Task: estimate the r²SCAN result for Li2ZnSnS4 (lithium zinc tin sulfide) in Pc.
Answer: magnetic moment 0.00 μB/atom

Q: What does r²SCAN give for PbBi2O6 (lead bismuth oxide) in P-31m?
A: The magnetic moment is 0.00 μB/atom.